DFT results

HSE06+D3(BJ) gives AsS (No. 15) (under 4.5 GPa) a calculated energy band gap of 1.78 eV. Measurements on AsS (realgar, P21/c) at ambient pressure find a band gap of 2.5 eV.
PET-OMAD-S (machine-learned potential) predicts that Zn3Hg5S8 (Pm) has a lowest Γ-point phonon frequency excluding acoustic modes (imaginary reported as negative) of 19.39 cm-1.
r2SCAN predicts that Ti3Si5C8 (No. 156) has a volume per atom of 11.4 Å3/atom.
r2SCAN+rVV10 gives C10H4Br2N4S4 (P21/c) (at 1 GPa) a calculated energy band gap of 1.37 eV.
HSE06@PBE predicts that SnO2 (No. 194) has a calculated minimum direct energy gap of 3.519 eV. In experiments on SnO2 (P42/mnm), the band gap is 3.5 eV (n-type electrode).
M08-SO predicts that PICl6 (No. 113) has a calculated energy band gap of 6.28 eV.
r2SCAN gives Fe3PtPdNi7 (Fmmm) a ΔH_f of -0.15 eV/atom.
MACE-MPA-0 (machine-learned potential) gives Nb3TiC2P2 (No. 156) a ΔH_f of -0.87 eV/atom.
PBEsol gives Al5RhZr (No. 123) (-0.8% (100) biaxial strain) a volume per atom of 16.5 Å3/atom.
r2SCAN gives Sn2GeSeTe2 (No. 156) a unit-cell edge length a of 4.298 Å, a unit-cell edge length c of 22.25 Å, a volumetric mass density of 6.011 g cm⁻³, a mean distance to the closest neighbouring atom of 2.908 Å, a shortest center-to-vertex distance in the Ge coordination polyhedron of 2.865 Å and a maximum first-shell Ge–neighbour separation r_max of 3.235 Å.
PBEsol predicts that La2SrSe2F4 (No. 139) (at the lattice parameters of SrLa2S2F4) has a mean distance to the closest neighbouring atom of 2.582 Å and a mean distance between the selenium site and the 9 closest atoms of 3.084 Å.
r2SCAN predicts that Pb3MgS2Se2 (No. 160) has a volume per atom of 25.7 Å3/atom.
Stillinger-Weber (force field) gives Zn3STe2 (No. 21) (remark: doubtful: it relaxed to a cell whose proportions differ from the given one's by over 8%) a volume per atom of 23.9 Å3/atom.
PBEsol gives Fe9CrV2 (No. 123) (remark: doubtful: it relaxed to a cell whose proportions differ from the given one's by over 8%) a speed of sound (shear waves, polycrystal) of 3.842 km/s and a θ_D from elastic constants of 579.8 K.
HSE06 gives CdCu2GeS4 (No. 31) (under 12 GPa) a calculated minimum direct energy gap of 2.254 eV and a median optical excitation energy of 7.065 eV. Experimentally, CdCu2GeS4 (orthorhombic, Pmn21) at ambient pressure has a band gap of 2.05 eV.
PBEsol gives SrBaO4 (C2/m) a ΔH_f of -2.01 eV/atom.
mBJ predicts that SbAlO3 (R3m) has a calculated energy band gap of 4.02 eV.
r2SCAN+SOC predicts that PtCu5 (P4/mmm) has a density of states N(E) averaged over approximately E_F ± 0.2 eV of 0.353 states/eV per atom.
vdW-DF-C09 predicts that Ir3Cu7 (Cm) (remark: doubtful: it includes the strain energy of another functional's geometry) has a ΔH_f of 0.11 eV/atom.
PBEsol gives Al5Ag (No. 123) a density of states N(E) averaged over approximately E_F ± 0.2 eV of 0.363 states/eV per atom.
MACE-MPA-0+D3(BJ) (machine-learned potential) gives Si6H22N2O6P2 (No. 14) (remark: doubtful: it relaxed to a cell whose proportions differ from the given one's by over 8%; without LO-TO splitting) a top zone-centre optical mode of 3494 cm-1.
EAM (force field) predicts that C15 Co2Zr (No. 227) ((001) biaxial strain, ε_∥ = +1.5%, ε_⊥ = 0) has a strain energy per atom of 6.653 meV atom⁻¹ and a mean in-plane stress (negative in compression) of 4.934 GPa.
r2SCAN predicts that Nb3Ru4Al (R-3m) has a ΔH_f of -0.48 eV/atom.
PBEsol gives AlZn4Hf5 (No. 123) a lowest Γ-point phonon frequency excluding acoustic modes (imaginary reported as negative) of 50.93 cm-1.